bilayer of BiTeI (Te-Bi-I from the bottom) on BiTeI (I-Bi-Te from the bottom) in AcB AcB stacking, site letters run upward through the stack, cations lowercase and anions uppercase by r²SCAN+rVV10 (remark: not checked against measurements) -> stacking energy relative to AcB CbA -16.88 meV per unit cell, distance from the top atomic plane of the lower layer to the bottom atomic plane of the upper layer 3.145 Å, ω_shear (rigid layers) 14.1 cm-1, wavenumber of the rigid-layer breathing mode 20.1 cm-1